First-principles data

We ran r2SCAN on SrAlF5 (space group I4/m) and found that its average QTAIM atomic volume of Sr is 16.9 Å³, its average QTAIM atomic volume of Al is 3.0 Å³ and its average QTAIM atomic volume of F is 13.9 Å³. We ran r²SCAN+rVV10 shifted to the HSE06 gap on C10H9Cl2N3Zn (space group P-1, #2) and found that its RI (long-wavelength limit) is 1.84, its high-frequency dielectric constant ε_∞ is 3.39, its refractive index n (λ = 589 nm) is 1.91, its birefringence Δn at long wavelengths is 0.442, its birefringence at 589 nm is 0.535 and its constringence is 15.